Formula; System; Functional; Remark; Result
SiO2 on Si(110); Si dangling bond (backed by three Si, a centre of the Pb family) near the interface, 0.8 Å deep in the Si from interface 2, E_F = E_v(Si), H2-molecule reservoir; HSE06; "one site in one model; not checked against measurements"; "formation energy from the H-passivated site (charge +1) 0.93 eV; formation energy from the H-passivated site (charge 0) 1.09 eV; formation energy from the H-passivated site (charge -1) 2.23 eV"
N dangling bond (backed by two Si) near the interface of Si3N4 on the polar faces of Al0.25Ga0.75N; 3.3 Å into the amorphous Si3N4 from interface 1, the metal face, (0001), of Al0.25Ga0.75N against Si3N4, Fermi level at the VBM of Al0.25Ga0.75N, against H2 molecules; HSE06; "one site in one model; not checked against measurements"; "formation energy from the H-passivated site (charge +1) 2.24 eV; formation energy from the H-passivated site (charge 0) 2.53 eV"
C dangling bond (backed by three Si) near the interface of nitrided SiO2 on 4H-SiC(11-20); 0.8 Å into the 4H-SiC from interface 2, Fermi level at the VBM of 4H-SiC, against H2 molecules; HISS; "one site in one model; not checked against measurements"; "formation energy from the H-passivated site (charge +1) 2.52 eV; formation energy from the H-passivated site (charge 0) 2.21 eV; formation energy from the H-passivated site (charge -1) 4.40 eV"
a Ge dangling bond (backed by two Si and one Ge) near the interface of SiO2 on relaxed Si0.5Ge0.5(001); 0.9 Å into the Si0.5Ge0.5 from interface 1, Fermi level at the VBM of Si0.5Ge0.5, against H2 molecules; HISS; "one site in one model; not checked against measurements"; "formation energy from the H-passivated site (charge +1) 1.39 eV; formation energy from the H-passivated site (charge 0) 1.07 eV; formation energy from the H-passivated site (charge -1) 1.67 eV"
an O dangling bond (backed by one Hf) near the interface of amorphous HfO2 on monolayer MoS2; 2.0 Å into the amorphous HfO2 from interface 1, Fermi level at the VBM of monolayer MoS2, against H2 molecules; r2SCAN+rVV10; "one site in one model; not checked against measurements"; "formation energy from the H-passivated site (charge +1) 2.45 eV; formation energy from the H-passivated site (charge 0) 2.72 eV; formation energy from the H-passivated site (charge -1) 3.30 eV"
O dangling bond (backed by one Hf) near the interface of amorphous HfO2 on monolayer WS2; 2.0 Å into the amorphous HfO2 from interface 1, Fermi level at the VBM of monolayer WS2, against H2 molecules; r2SCAN+rVV10; "one site in one model; not checked against measurements"; "formation energy from the H-passivated site (charge +1) 2.82 eV; formation energy from the H-passivated site (charge 0) 2.71 eV; formation energy from the H-passivated site (charge -1) 2.93 eV"
N-Ga3 dangling bond near the polar GaN/Si3N4 interfaces; within the GaN layer, 1.0 Å from interface 2, where its N-polar (000-1) surface meets Si3N4, E_F at the GaN VB edge, molecular H2 reference state; HISS; "one site in one model; not checked against measurements"; "formation energy from the H-passivated site (charge 0) 2.56 eV; formation energy from the H-passivated site (charge -1) 4.35 eV"
threefold-coordinated Ge atom with one dangling bond and three Ge neighbours, near the interface between GeO2 and Ge(001) (model no. 2); 2.3 Å deep in the Ge from interface 1, E_F = E_v(Ge), H2-molecule reservoir; HISS; "one site in one model; not checked against measurements"; "formation energy from the H-passivated site (charge +1) 1.10 eV; formation energy from the H-passivated site (charge 0) 0.95 eV; formation energy from the H-passivated site (charge -1) 1.22 eV"
near-interface Si dangling bond backed by three O, SiO2 on Si0.75Ge0.25(110) strained to Si; 4.3 Å into the amorphous SiO2 from interface 2, Fermi level at the VBM of Si0.75Ge0.25, against H2 molecules; HISS; "one site in one model; not checked against measurements"; "formation energy from the H-passivated site (charge +1) 1.27 eV; formation energy from the H-passivated site (charge 0) 2.06 eV; formation energy from the H-passivated site (charge -1) 4.16 eV"
dangling bond on a silicon atom with two Si and one O nearest neighbors, in the vicinity of the interface of the Si(001)/SiO2/Al2O3 stack; 0.5 Å into the Si from interface 4, the lower (001) face of Si against SiO2, Fermi level at the VBM of Si, against H2 molecules; r²SCAN; "one site in one model; not checked against measurements"; "formation energy from the H-passivated site (charge +1) 1.07 eV; formation energy from the H-passivated site (charge 0) 1.21 eV; formation energy from the H-passivated site (charge -1) 2.25 eV"
an As dangling bond (backed by two Ga and one In) near the interface of Al2O3 on In0.5Ga0.5As(110); 1.0 Å into the In0.5Ga0.5As from interface 2, the lower (110) face of In0.5Ga0.5As against Al2O3, Fermi level at the VBM of In0.5Ga0.5As, against H2 molecules; r²SCAN; "one site in one model; not checked against measurements"; formation energy from the H-passivated site (charge -1) -0.08 eV